DFT results

We ran PET-MAD-S 1.6 (machine-learned potential) on Nb₂Au (space group P4/nmm, No. 129) and found that its volume per atom is 17.9 Å3/atom.

We ran PBEsol on La₂PdNiCu (space group P2₁/m, No. 11) and found that its volume per atom is 20.8 Å3/atom.

We ran MACE-MPA-0+D3(BJ) (machine-learned potential) on MgGa₂Te₄ (space group C2, No. 5) and found that its volume per atom is 31.6 Å3/atom.

When Cu2HgSiS4 (space group I-42m) is calculated with PBEsol, the volume per atom is 18.8 Å3/atom.